Computed values

[DFT (r2SCAN)] Cu (space group Fm-3m), Cu-site Ag at the (111) ISF: net atomic charge of Ag from Bader analysis, site nearest the fault plane = -0.17 e, nearest-neighbour distance of Ag at the site closest to the fault plane = 2.585 Å, Bader charge on Ag in the bulk-like region far from the fault = -0.17 e, shortest interatomic distance to Ag at a site far from the fault = 2.584 Å, ΔV_rel at a site remote from the fault plane = 6.3 Å³